{"compound": "LaAu₂GaAl₄", "space_group": "P4/nmm", "method": "DFT-r2SCAN", "magnitude of the Ga quadrupole coupling constant [MHz]": 9.71, "highest Ga NQR frequency [MHz]": 4.86, "Al-site V_zz [×10²¹ V/m²]": 1.24, "asymmetry parameter of the electric field gradient at Al": 0.69, "magnitude of the Al quadrupole coupling constant [MHz]": 4.41, "highest Al NQR frequency [MHz]": 1.23}
{"compound": "pyrochlore Lu2Ti2O7", "space_group": "Fd-3m", "method": "DFT-r2SCAN", "mean Lu Bader volume [Å3]": 11.7, "mean Ti Bader volume [Å3]": 6.7, "mean O Bader volume [Å3]": 12.6}
{"compound": "C₁₀H₁₈O₄Pb", "space_group": "P-1", "method": "r²SCAN+SOC", "spin-splitting energy ΔE (VB) [meV]": 0.00, "spin-splitting coefficient α_VB [eV Å]": 0.00, "SOC-induced conduction-band spin splitting [meV]": 0.00, "conduction band spin splitting parameter α_c [eV Å]": 0.00}
{"compound": "MgRh₂B", "space_group": "Pmma", "method": "DFT-r2SCAN", "L* value": 76, "CIELAB a* (+ red, − green)": 1, "b* value": 7, "C*": 7}
{"compound": "BaPdSb", "space_group": "P63/mmc", "method": "r²SCAN+rVV10", "unscreened Drude plasma energy [eV]": 4.14, "minimum unscreened plasma energy over polarizations [eV]": 1.01, "lowest plasmon frequency [eV]": 2.89, "above-plasmon transparency window width [eV]": 0.00, "−ε′/ε″ (633 nm)": 0.08, "solar absorptance at zero transmittance [%]": 50}
{"compound": "La₂NS", "space_group": "R-3m", "method": "DFT-r2SCAN", "5d orbital population per La atom (occupied states)": 1.6, "E_F-referenced center of mass of the occupied La 5d partial DOS [eV]": -2.84, "4f orbital population per La atom (occupied states)": 0.2, "E_F-referenced center of mass of the occupied La 4f partial DOS [eV]": -2.61, "2p orbital population per N atom (occupied states)": 4.0, "E_F-referenced center of mass of the occupied N 2p partial DOS [eV]": -2.72}
{"compound": "CsS₂IO₈", "space_group": "C2/m", "method": "DFT-r2SCAN", "heat of formation [eV per atom]": -1.3}
{"compound": "YCrO₃", "space_group": "Pnma", "method": "r²SCAN+U shifted to the HSE06 gap", "long-wavelength index of refraction": 2.09, "ion-clamped dielectric constant": 4.39, "refractive index at a wavelength of 589 nm": 2.14, "long-wavelength birefringence": 0.034, "birefringence at 589 nm": 0.038, "constringence": 37}
{"compound": "ZrNb₂Mn₉", "space_group": "R-3m", "method": "DFT-r2SCAN", "heat of formation [eV per atom]": 0.0}
{"compound": "SrCa₂Al₆", "space_group": "P6/mmm", "method": "DFT-r2SCAN", "absorption cross section per unit volume of a small sphere in water from 400 to 700 nm [μm²/μm³]": 19, "absorption cross section per unit volume of a small sphere in water from 700 to 1350 nm [μm²/μm³]": 5.1}
{"compound": "C₈H₃Cl₂FN₂", "space_group": "P2₁/c", "method": "r²SCAN+rVV10", "ΔE(VB1–VB2) [eV]": 0.00}
{"compound": "Y₄Cu₂In₅", "space_group": "P2/m", "method": "DFT-r2SCAN", "C44 [GPa]": 48.6, "C55 [GPa]": 29.4, "C66 [GPa]": 54.7, "C15 [GPa]": -7.5, "C25 [GPa]": -0.2, "C35 [GPa]": 5.1}
{"compound": "La2Ag6Zn", "space_group": "P-3m1", "method": "DFT-r2SCAN", "hyperbolic window width [eV]": 0.00, "average interband ε₂ between 800 and 2500 nm": 40}
{"compound": "Zn₂SnSiN₄", "space_group": "I-4", "system": "119Sn Mössbauer spectrum", "method": "DFT-r2SCAN", "Sn Mössbauer isomer shift with respect to CaSnO₃ or SnO₂ [mm/s]": 0.94, "QS(Sn) [mm/s]": 0.35, "Sn-site V_zz [×10²¹ V/m²]": -4.25, "asymmetry parameter of the electric field gradient at Sn": 0.00}
{"compound": "CrRh₄", "space_group": "I4/m", "method": "DFT-r2SCAN", "mean Cr Bader volume [Å3]": 9.7, "mean Rh Bader volume [Å3]": 14.6}
{"compound": "Rb2TlCd2Br7", "space_group": "I4/mmm", "method": "r²SCAN+rVV10", "electron effective mass for density of states calculations [m₀]": 0.47, "electron effective density of states (Nc) at room temperature [cm^-3]": 8e+18, "gap to the next-higher conduction band [eV]": 1.35, "effective mass (holes) [m₀]": 3.1, "effective hole mass for density of states calculations [m₀]": 8.6, "N_v at room temperature [cm^-3]": 6.3e+20}
{"compound": "Hf₃CuC", "space_group": "Cmcm", "method": "DFT-r2SCAN", "absorption cross section per unit volume of a small sphere in water from 400 to 700 nm [μm²/μm³]": 22, "absorption cross section per unit volume of a small sphere in water from 700 to 1350 nm [μm²/μm³]": 5.1}
{"compound": "Ba6Hf5S16", "space_group": "I4/mmm", "method": "r²SCAN+rVV10", "K/μ": 1.82, "longitudinal wave velocity [km s⁻¹]": 4.93, "transverse acoustic velocity [km s⁻¹]": 2.78, "mean acoustic wave velocity [km s⁻¹]": 3.09, "Debye temperature θ_D [K]": 313, "minimum lattice thermal conductivity κ_min [W/mK]": 0.68}
{"compound": "Rb₂CePuS₄", "space_group": "P2/m", "method": "r²SCAN+rVV10", "net magnetization [T]": 0.20}
{"compound": "La3Rh2CuIn3", "space_group": "P-62m", "method": "DFT-r2SCAN", "Cu–In nearest-neighbor distance [angstrom]": 2.77, "Rh–In nearest-neighbor distance [angstrom]": 2.94, "La–Rh nearest-neighbor distance [angstrom]": 3.09}
{"compound": "LaPt2", "space_group": "P6/mmm", "method": "DFT-r2SCAN", "net magnetization [T]": 0.051, "DOS spin polarization at E_F [%]": -18}
{"compound": "NaIn3I8", "space_group": "C2/m", "method": "r²SCAN+rVV10", "E above hull [meV atom⁻¹]": 41, "cohesive energy [eV per atom]": 2.43, "D_calc [g/cc]": 4.36, "E_form (SOC) [eV per atom]": -0.693}
{"compound": "Sr2Pt4Ga3P", "space_group": "P-4m2", "method": "DFT-r2SCAN", "cell volume per atom [Å3/atom]": 19}
{"compound": "CoPdTeO₆", "space_group": "P-31c", "method": "r²SCAN+U", "Te–O nearest-neighbor distance [angstrom]": 1.94, "Pd–O nearest-neighbor distance [angstrom]": 1.99, "Co–O nearest-neighbor distance [angstrom]": 2.13}